Compound & Space group & Case & Functional & Remark & Result \\
\hline
orthorhombic Ca$_{3}$Mn$_{2}$O$_{7}$ & Cmc2$_{1}$ & Al atom occupying a Mn lattice site, 12.5% Al & TASK & not the ground state & total spin moment m$_{s}$ of the cell 20 μB; largest on-site spin moment 3.018 μB \\
monoclinic KEuPdO$_{3}$ & C2/m & Pb atom occupying a Eu lattice site, 1 in 6 & DFT (r2SCAN) & - & total spin moment m$_{s}$ of the cell 31 μB; largest on-site spin moment 6.169 μB \\
triclinic CaSi$_{2}$O$_{5}$ & - & Sb atom occupying a Si lattice site (site 5 of 5), 1 in 8 & DFT (r2SCAN) & - & total spin moment m$_{s}$ of the cell 1 μB; largest on-site spin moment 0.237 μB \\
triclinic HgZnC$_{4}$N$_{4}$Se$_{4}$ & P1 & neutral N vacancy, 28-atom cell & DFT-PBEsol & doubtful: it relaxed to a cell whose proportions differ from the given one's by over 8% & total spin moment m$_{s}$ of the cell 1 μB; largest on-site spin moment 0.337 μB \\
monoclinic GeGa$_{4}$Se$_{7}$ & Pc & Sb atom occupying a Se lattice site (site 2 of 7), 1 in 28 & DFT (LDA) & - & total spin moment m$_{s}$ of the cell 0.999 μB; largest on-site spin moment 0.424 μB \\
Cd2SnO4 & Pbam & Re substituting for Sn, 1 in 4 & r²SCAN+D3(BJ) & - & total spin moment m$_{s}$ of the cell 2.938 μB \\
trigonal Mg$_{3}$Cd$_{3}$Se$_{4}$Te$_{2}$ & P3m1 & Bi atom occupying a Te lattice site (next to 4 Cd), 1 in 8 & hybrid DFT (HSE06) & doubtful & total spin moment m$_{s}$ of the cell 0.000 μB; largest on-site spin moment 0.000 μB \\
trigonal In$_{4}$Al$_{2}$As$_{5}$Sb & P3m1 & neutral In on the As site (site 1 of 5), 36-atom cell & DFT-PBEsol & doubtful: the moment doesn't fit the electron count, so bands are partly filled on this k-mesh & total spin moment m$_{s}$ of the cell 0.782 μB; largest on-site spin moment 0.106 μB \\
spinel ZnGa2O4 & Fd-3m & Re substituting for Ga, 25% Re & PBEsol+SOC & - & total spin moment m$_{s}$ of the cell 1.995 μB; largest on-site spin moment 1.664 μB; largest magnitude of the atomic orbital moment μ$_{L}$ 0.307 μB \\
rhombohedral LaAlO3 & R-3c & Ta substituting for La, 1 in 8 & PBEsol+SOC & doubtful & total spin moment m$_{s}$ of the cell 1.884 μB; largest on-site spin moment 1.182 μB; largest magnitude of the atomic orbital moment μ$_{L}$ 0.561 μB \\
Ba3SrNb2O9 & P-3m1 & Sc substituting for Nb, 1 in 4 & TASK & - & total spin moment m$_{s}$ of the cell 2.003 μB; largest on-site spin moment 0.593 μB \\
orthorhombic Cu$_{3}$AsS$_{4}$ & - & Fe atom occupying a Cu lattice site (site 1 of 2), 1 in 12 & r²SCAN+rVV10 & - & total spin moment m$_{s}$ of the cell 3.063 μB; largest on-site spin moment 3.172 μB \\
trigonal MgZn$_{5}$S$_{3}$Te$_{3}$ & P3m1 & neutral Zn vacancy (site 2 of 5), 36-atom cell & DFT-PBEsol & doubtful & total spin moment m$_{s}$ of the cell 0.326 μB; largest on-site spin moment 0.056 μB \\
tetragonal MgGeP$_{2}$ & I$\bar{4}$2d & Sn atom occupying a P lattice site, 1 in 16 & BLYP & - & total spin moment m$_{s}$ of the cell 0.998 μB; largest on-site spin moment 0.387 μB \\
4H-GeC & - & neutral Ge vacancy (site 2 of 2), 32-atom cell & DFT (r2SCAN) & - & total spin moment m$_{s}$ of the cell 0.000 μB; largest on-site spin moment 0.437 μB \\
orthorhombic BaV$_{2}$O$_{6}$ & C222 & Ti atom occupying a vanadium lattice site (site 1 of 2), 1 in 6 & PBEsol+SOC & - & total spin moment m$_{s}$ of the cell 0.999 μB; largest on-site spin moment 0.409 μB; largest magnitude of the atomic orbital moment μ$_{L}$ 0.003 μB \\
tetragonal SnGeSi$_{2}$O$_{8}$ & P$\bar{4}$ & N atom occupying an O lattice site (next to 1 Si), 1 in 16 & PBEsol+SOC & - & total spin moment m$_{s}$ of the cell 1 μB; largest on-site spin moment 0.561 μB; largest magnitude of the atomic orbital moment μ$_{L}$ 0.000 μB \\
ZnTe & F-43m & Ta substituting for Zn, 1 in 16 & rMS-RPBEl & doubtful: the moment doesn't fit the electron count, so bands are partly filled on this k-mesh & total spin moment m$_{s}$ of the cell 2.75 μB; largest on-site spin moment 1.495 μB \\
triclinic MnGa$_{2}$S$_{2}$Se$_{2}$ & P1 & neutral Se vacancy (site 1 of 2), 35-atom cell & r²SCAN+rVV10 & - & total spin moment m$_{s}$ of the cell 25 μB; largest on-site spin moment 4.442 μB \\
triclinic BiBr & P$\bar{1}$ & Sn atom occupying a Bi lattice site (site 3 of 4), 1 in 16 & MVS & - & total spin moment m$_{s}$ of the cell 0.969 μB; largest on-site spin moment 0.244 μB \\
monoclinic Al$_{5}$As$_{2}$Sb$_{3}$ & Cm & Sn atom occupying a Sb lattice site (site 2 of 2), 1 in 9 & DFT-PBEsol & doubtful & total spin moment m$_{s}$ of the cell 0.065 μB; largest on-site spin moment 0.006 μB \\
tetragonal CaAg$_{2}$O$_{4}$ & I4$_{1}$/a & Pd atom occupying an Ag lattice site, 1 in 8 & DFT (LDA) & - & total spin moment m$_{s}$ of the cell 0.999 μB; largest on-site spin moment 0.416 μB \\
tetragonal BiAlO$_{3}$ & P4mm & Cd atom occupying an Al lattice site, 1 in 8 & r²SCAN+D3(BJ)-ATM & doubtful: the moment doesn't fit the electron count, so bands are partly filled on this k-mesh & total spin moment m$_{s}$ of the cell 0.630 μB; largest on-site spin moment 0.059 μB \\
tetragonal CrPd$_{14}$Ga & P4/mmm & neutral Pd vacancy (site 2 of 5), 32-atom cell & DFT-PBEsol & doubtful & total spin moment m$_{s}$ of the cell 5.763 μB \\